First-principles data

r2SCAN + SOC gives Sc₃Fe₄P₄ in Immm an orbital moments (spins along a, Fe) of 0.057 μB and an orbital moments (spins along b, Fe) of 0.060 μB.

r2SCAN+rVV10 shifted to the HSE06 gap gives C₁₄H₁₁CdClN₄S in P1̄ a Abbe number of 7.0.

r2SCAN gives a neutral Ni vacancy in Co2NiIrAl4 in R-3m (Ni-rich) (remark: ends as Co on Ni's site beside a vacancy of Co) a defect formation energy of 1.3 eV.

r2SCAN + SOC gives Mn₂CoGe in P4/mmm an orbital moments (spins along c, Mn) of 0.013 μB and an orbital moments (spins along a, Mn) of 0.015 μB.

r2SCAN gives PtIn₃ in Cmcm a field gradient Vzz (Pt) of -7.92 ×10²¹ V/m² and a field gradient's asymmetry (Pt) of 0.76.

r2SCAN with HSE06 band edges predicts that interstitial tungsten (Wᵢ) in rhombohedral yttrium oxyfluoride (remark: further charges may be stable) has a transition level above valence band (+2/+1) of 4.41 eV, a transition level below conduction band (+2/+1) of 2.23 eV, a transition level above valence band (+1/0) of 5.48 eV and a transition level below conduction band (+1/0) of 1.17 eV.

r2SCAN+rVV10 gives the Cu₃NbS₄(110)/CuBSe₂(101) interface a work of separation of 0.63 J/m² and an interface dipole of 1.26 eV.

r2SCAN with HSE06 band edges gives the boron self-interstitial (Bᵢ) in Na₃BP₂ in P2₁/c (remark: further charges may be stable) a transition level above valence band (-1/-2) of 2.23 eV, a transition level below conduction band (-1/-2) of 0.37 eV, a transition level above valence band (-2/-3) of 2.61 eV and a transition level below conduction band (-2/-3) of 0.00 eV.